* aluminium arsenide, (110) slab, ~8 Å thick, outermost As replaced by P: rVV10 electron affinity 4.4 eV
* AlGaAsSb [P3m1, No. 156]: MACE-MPA-0 (machine-learned potential) formation energy -0.3 eV per atom